At the optB86b-vdW level, AgMg2GaSe4 [Pmn2_1] (ε_biax = +3.6% in the (010) plane, all other strains zero) shows a harmonic mean of the directional hole effective masses of 0.438 m_e.